Within DFT (PBEsol), MnP-type FeAs (-1.5% biaxial strain in the (100) plane) is found to have a magnetic moment per atom of 0.00 μ_B/atom.
Within DFT (PBEsol), a sheet of Sb2Te3 is found to have a valence band maximum below the vacuum level of 4.87 eV.
Within DFT (PBE), NiAs-type CrTe in P63/mmc (+2.4% biaxial strain in the (11-20) plane, other dimensions held) is found to have a computed band gap of 0.00 eV. Experiment gives unstrained CrTe (B8_1 (NiAs type), P63/mmc) a band gap of 0 eV (metallic, no gap).
Within DFT (PBE), AlInPSb in R3m (on the lattice of InGaPSb) is found to have a density of states within about 0.2 eV of the Fermi energy of 0.074 states/eV per atom.
Al2LuYO6 in I-42m (at 20 GPa) was studied in PBE0@PBE, where its computed lowest direct band-gap energy E_dir equals 6.364 eV.
ZnPbNCl in P3m1 was studied in PET-OMat-S+D3(BJ) (machine-learned potential) (remark: doubtful: the cell is unstable against strain in DFT), where its elastic constant C11 equals 66.48 GPa, its elastic constant C12 equals 24.32 GPa, its elastic constant C13 equals 7.39 GPa, its elastic constant C33 equals 33.03 GPa and its elastic constant C44 equals -3.36 GPa.
Ti2YLaO6 in Pm (on the lattice of LaYSc2O6) was studied in DFT (PBE), where its mean nearest-neighbour (NN) spacing equals 2.070 Å and its average distance from the Ti site to the atoms in its nearest-neighbour shell equals 2.139 Å.
Within DFT (PBE), ordered TiS1.75Se0.25 in R3m (on the lattice of Ge4S7Se) is found to have a bulk elastic modulus of 39 GPa.